Computed values

crystal; symmetry; case; theory; remark; result
ZrO₂; P4₂/nmc; zirconium-site beryllium (Be_Zr), dopant-favourable growth limit, (Δμ_Be, Δμ_Zr) = (-4.85, -8.96) eV with respect to the elements; r²SCAN with HSE06 band edges; not checked against measurements; "formation energy in the +4 charge state with the Fermi level at the valence band maximum -1.42 eV; formation energy in the +3 charge state with the Fermi level at the valence band maximum -0.39 eV; formation energy in the +1 charge state with the Fermi level at the valence band maximum 3.09 eV; formation energy in the 0 charge state with the Fermi level at the valence band maximum 4.40 eV; formation energy in the -1 charge state with the Fermi level at the valence band maximum 6.51 eV; formation energy in the -2 charge state with the Fermi level at the valence band maximum 7.46 eV"
hexagonal CdSe; -; cadmium-site copper (Cu_Cd), dopant-favourable growth limit, (Δμ_Cu, Δμ_Cd) = (-0.31, -1.39) eV with respect to the elements; r²SCAN+rVV10 with HSE06 band edges + a polaron self-interaction correction; not checked against measurements; "formation energy in the 0 charge state with the Fermi level at the valence band maximum 0.50 eV; ΔHf (EF = E_VBM + Eg/2) 0.50 eV"
cubic CaF₂; -; calcium-site scandium (Sc_Ca), dopant-favourable growth limit, (Δμ_Sc, Δμ_Ca) = (0, -1.35) eV with respect to the elements; r²SCAN with HSE06 band edges; "the defect may not keep this charge in a larger cell; an unsure finite-size correction; not checked against measurements"; formation energy in the -3 charge state with the Fermi level at the valence band maximum 29.03 eV
wurtzite AlN; -; boron interstitial defect (Bᵢ), under the most favourable growth conditions for the dopant, Δμ_B = 0 eV relative to the elemental phase; r²SCAN with HSE06 band edges; "a lower state may be missing; an unsure finite-size correction; not checked against measurements"; "formation energy in the +3 charge state with the Fermi level at the valence band maximum -2.38 eV; formation energy in the -3 charge state with the Fermi level at the valence band maximum 21.53 eV"
In₃AlAs₄; P4̄3m; indium-site tin (Sn_In), ordered alloy, under the most favorable growth conditions for the defect, Δμ_Sn = -0.18 eV and Δμ_In = -0.72 eV relative to the elemental phases; r²SCAN+rVV10 with HSE06 band edges + a hydrogenic model with r²SCAN's band mass; not checked against measurements; formation energy in the 0 charge state with the Fermi level at the valence band maximum 0.38 eV
HfZrO4; P21; C on Zr's site, an ordered alloy, with the pure elements as reservoirs; DFT-HSE06; "a hybrid suits this metal reservoir poorly; not checked against measurements"; "formation energy in the -3 charge state with the Fermi level at the valence band maximum 22.48 eV; formation energy in the -4 charge state with the Fermi level at the valence band maximum 27.71 eV"
tetragonal PbTiO3; P4mm; interstitial F, in the growth that favours it most, with chemical potentials relative to the elements of -3.05 eV for F; r²SCAN with HSE06 band edges; "a lower state may be missing; not converged with the cell's size; not checked against measurements"; formation energy in the +2 charge state with the Fermi level at the valence band maximum 1.90 eV
2H-MoS₂; -; molybdenum-site arsenic (As_Mo), dopant-favourable growth limit, (Δμ_As, Δμ_Mo) = (-0.43, -2.97) eV with respect to the elements; r²SCAN+rVV10 with HSE06 band edges; not checked against measurements; "formation energy in the 0 charge state with the Fermi level at the valence band maximum 3.18 eV; formation energy in the -1 charge state with the Fermi level at the valence band maximum 3.56 eV; formation energy in the -2 charge state with the Fermi level at the valence band maximum 4.95 eV; ΔHf (EF = E_VBM + Eg/2) 2.82 eV"
zinc-blende GaAs; F-43m; Ru on Ga's site, in the growth that favours it most, with chemical potentials relative to the elements of -0.43 eV for Ru and -0.45 eV for Ga; r²SCAN with HSE06 band edges; not checked against measurements; "formation energy in the +1 charge state with the Fermi level at the valence band maximum 1.57 eV; formation energy in the 0 charge state with the Fermi level at the valence band maximum 2.23 eV; ΔHf (EF = E_VBM + Eg/2) 2.23 eV"
zinc-blende AlAs; F4̄3m; aluminum-site vanadium, dopant-favourable growth limit, (Δμ_V, Δμ_Al) = (-1.33, -1.25) eV with respect to the elements; r²SCAN with HSE06 band edges; "the defect may not keep this charge in a larger cell; not checked against measurements"; formation energy in the +2 charge state with the Fermi level at the valence band maximum 1.33 eV
rutile MgF₂; P4₂/mnm; carbon interstitial defect (Cᵢ), each chemical potential set to the energy per atom of the pure element; DFT-HSE06; "a lower state may be missing; the guest may have taken a host atom's site; not checked against measurements"; formation energy in the -3 charge state with the Fermi level at the valence band maximum 33.58 eV
zinc-blende InSb; F4̄3m; antimony-site boron (B_Sb), dopant-favourable growth limit, (Δμ_B, Δμ_Sb) = (0, -0.41) eV with respect to the elements; r²SCAN+rVV10 with HSE06 band edges; "an unsure finite-size correction; not checked against measurements"; "formation energy in the -2 charge state with the Fermi level at the valence band maximum 2.92 eV; ΔHf (EF = E_VBM + Eg/2) 2.56 eV"
YAG (Y₃Al₅O₁₂); Ia3̄d; aluminum-site nickel (Ni_Al), substitutional 16a site bonded to 6 O, mean bond length at the site 1.92 Å, chemical-potential limit that minimises the formation energy, μ_Ni − μ_Ni(elemental) = -1.31 eV, μ_Al − μ_Al(elemental) = -6.84 eV; r²SCAN with HSE06 band edges; "an unsure finite-size correction; not checked against measurements"; formation energy in the -3 charge state with the Fermi level at the valence band maximum 16.76 eV
GeSi₃; P4̄m2; silicon-site gallium (Ga_Si), ordered alloy, host site 2g (neighbors: 2 × Si, 2 × Ge, ⟨d⟩ = 2.38 Å), growth limit of lowest defect formation energy, μ − μ(element) = 0 eV for Ga and 0 eV for Si; r²SCAN with HSE06 band edges; not checked against measurements; "formation energy in the -1 charge state with the Fermi level at the valence band maximum 0.81 eV; ΔHf (EF = E_VBM + Eg/2) 0.34 eV"
cristobalite-like GeSe2; I-42d; La on Ge's site, in the growth that favours it most, with chemical potentials relative to the elements of -5.53 eV for La and -0.32 eV for Ge; r²SCAN+rVV10 with HSE06 band edges + a polaron self-interaction correction; "not converged with the cell's size; not checked against measurements"; formation energy in the 0 charge state with the Fermi level at the valence band maximum 2.74 eV
MgO; Fm3̄m; magnesium-site calcium (Ca_Mg), dopant-favourable growth limit, (Δμ_Ca, Δμ_Mg) = (-0.47, 0) eV with respect to the elements; r²SCAN with HSE06 band edges; not checked against measurements; "formation energy in the 0 charge state with the Fermi level at the valence band maximum 1.09 eV; ΔHf (EF = E_VBM + Eg/2) 1.09 eV"
HfO₂; Pca2₁; chromium interstitial defect (Crᵢ), each chemical potential set to the energy per atom of the pure element; DFT-HSE06; "a lower state may be missing; an unsure finite-size correction; a hybrid suits this metal reservoir poorly; not checked against measurements"; formation energy in the +5 charge state with the Fermi level at the valence band maximum -7.76 eV
alpha-Ga2O3; R-3c; interstitial B, in the growth that favours it most, with chemical potentials relative to the elements of -1.53 eV for B; r²SCAN with HSE06 band edges + a hydrogenic model with r²SCAN's band mass; "a lower state may be missing; not checked against measurements"; formation energy in the 0 charge state with the Fermi level at the valence band maximum 5.67 eV
Al₇BN₈; Cm; arsenic interstitial defect (Asᵢ), chemically ordered alloy, elemental reservoirs (Δμi = 0 for all species); DFT-HSE06; "a lower state may be missing; not checked against measurements"; "formation energy in the -1 charge state with the Fermi level at the valence band maximum 9.12 eV; formation energy in the -2 charge state with the Fermi level at the valence band maximum 13.42 eV; formation energy in the -3 charge state with the Fermi level at the valence band maximum 18.25 eV"
alpha-Si3N4; P31c; Re on Si's site, on the 6c site with 4 N neighbours at a mean 1.74 Å, with the pure elements as reservoirs; DFT-HSE06; "an unsure finite-size correction; a hybrid suits this metal reservoir poorly; not checked against measurements"; formation energy in the -5 charge state with the Fermi level at the valence band maximum 31.65 eV
InAl₇N₈; Cm; hydrogen interstitial defect (Hᵢ), ordered alloy, at the chemical-potential limit that minimizes the defect formation energy, μ_H = -0.71 eV referenced to the element; r²SCAN with HSE06 band edges; "a lower state may be missing; not checked against measurements"; "formation energy in the +1 charge state with the Fermi level at the valence band maximum -0.92 eV; formation energy in the -1 charge state with the Fermi level at the valence band maximum 5.50 eV; ΔHf (EF = E_VBM + Eg/2) 1.35 eV"
1T-HfS₂; -; sulfur-site tin (Sn_S), dopant-favourable growth limit, (Δμ_Sn, Δμ_S) = (0, -1.85) eV with respect to the elements; r²SCAN+rVV10 with HSE06 band edges; not checked against measurements; formation energy in the +3 charge state with the Fermi level at the valence band maximum -1.11 eV
anatase TiO₂; I4₁/amd; titanium-site lithium (Li_Ti), dopant-favourable growth limit, (Δμ_Li, Δμ_Ti) = (-3.08, -7.8) eV with respect to the elements; r²SCAN with HSE06 band edges; not checked against measurements; "formation energy in the +2 charge state with the Fermi level at the valence band maximum 2.57 eV; formation energy in the +1 charge state with the Fermi level at the valence band maximum 3.32 eV; formation energy in the 0 charge state with the Fermi level at the valence band maximum 4.48 eV; formation energy in the -3 charge state with the Fermi level at the valence band maximum 8.42 eV; ΔHf (EF = E_VBM + Eg/2) 2.97 eV"
B-Ta₂O₅; -; oxygen-site sulfur (S_O), Wyckoff 4e, CN = 2 (Ta), ⟨d⟩ = 1.91 Å, μ = μ(pure element) for each species; DFT-HSE06; "an unsure finite-size correction; not checked against measurements"; formation energy in the +6 charge state with the Fermi level at the valence band maximum -9.23 eV